Computed values

beryllia (BeO) [P6$_3$/m] by HSE06 (remark: doubtful: it includes the strain energy of another functional's geometry) -> enthalpy of formation -2.81 eV per atom [measured: BeO (P63mc): formation enthalpy = -142 kcal/mol]
CaMgBiH (calcium magnesium bismuth hydride) [P4/nmm] by HSE06 -> theoretical electronic band gap 0.53 eV
SrPbO3 [R-3] by r2SCAN -> density ρ 7.147 g/cc, mean nearest-neighbor separation 2.223 Å, unit-cell edge length a 5.836 Å, lattice parameter c 16.20 Å, average Sr-site bond length (6 nearest neighbors) 2.532 Å [measured: SrPbO3 (orthorhombic distorted perovskite, Pnma): density = 7.79 g/cm³]
BaMgB₂O₅ [C2] by AK13 -> ⟨ε$_∞$⟩ 2.509, isotropically averaged refractive index n(λ → ∞) 1.584
IrCoSb$_2$Te$_2$ [P2$_1$] by vdW-DF3-opt1 -> mixing enthalpy with respect to P213 IrSbTe and P213 CoSbTe 8.676 meV/atom
CaY2SnO [P4/mmm] by PBEsol -> bulk modulus K 81 GPa
K2NiF4-type rubidium tetrafluoromanganate(II) by r²SCAN+rVV10 (remark: doubtful: it includes the strain energy of another functional's geometry) -> enthalpy of formation -3.02 eV per atom
MgH4O2Br2 [C2/m] by PBEsol -> enthalpy of formation -1.33 eV per atom